Calculated properties

| formula | symmetry | system | method | remark | result | lab value |
|---|---|---|---|---|---|---|
| AuMn | P4/mmm | - | rMS-RPBEl | - | density of states within about 0.4 eV of the Fermi level 0.457 states/eV per atom; largest spin moment on one atom 4.119 μB | ordered moment 4.2 μB (body-centred tetragonal, c/a < 1, for Mn) |
| ordered Zr0.5Ti0.5AgIn | P-4m2 | - | SG4 | - | volume 21.2 Å³/atom | - |
| ordered Zn0.5Hg0.5Sn0.5Ge0.5P2 | I-4 | - | PET-OMat-S (machine-learned potential) | - | elastic Debye temperature 305.4 K | - |
| Zn2Co3Hf | P4/mmm | lattice parameters set to VCo3Zn2 values | r2SCAN | - | calculated band gap 0.00 eV | - |
| Ga7Hg | Fm-3m | - | LDA | - | calculated band gap 0.00 eV | - |
| Ga2CuLiSeS3 | Cm | - | PBEsol | - | volume 19.5 Å³/atom | - |
| In3NAs2 | P3m1 | - | optB88-vdW | - | density of states within about 0.2 eV of the Fermi level 0.132 states/eV per atom | - |
| B4 zinc oxide | - | (10-10) biaxial strain, ε = -1% | r2SCAN | - | energy relative to the unstrained cell 1.381 meV/atom; mean in-plane stress, positive in tension -1.862 GPa | - |
| PuCs2Br3Cl3 | P1 | - | HSE06 | - | largest spin moment on one atom 4.298 μB | - |
| Ga2InAg3O6 | C2/m | - | PBEsol | - | formation energy -1.21 eV/atom | - |
| YSc5AlN7 | R3m | -1% uniaxial strain along [1-100] | r2SCANh | - | volume 11.3 Å³/atom | - |
| MgSr5S6 | C2/m | under uniaxial strain of +1.2% in the [010] direction | DD-r2SCANH | - | calculated band gap 4.31 eV | - |
| TiCa4SiO8 | Cmmm | - | LDA | doubtful: it includes the strain energy of another functional's geometry | formation energy -3.39 eV/atom | - |
| zirconium diselenide | R-3m | (0001) biaxial strain, ε = -0.75% | LDA | - | calculated band gap 0.00 eV | unstrained ZrSe2 (P-3m1): optical gap 1.2 eV (nominal composition, actually Se-deficient, optical measurements) |
| GaSrB2O6 | R-3 | - | HSE06 | - | formation energy -2.24 eV/atom | - |
| Zn3BeS4 | P3m1 | - | r2SCAN | - | volume 18.3 Å³/atom | - |